DFT results

formula, space group, case, theory, density of states within about 0.2 eV of the Fermi level [states/eV per atom], spin polarisation near the Fermi level [%], largest spin moment on one atom [μB]
MnPdTe2, R3m, "sheet, 2 layers", r2SCAN+rVV10, 0.438, 26.54, 4.130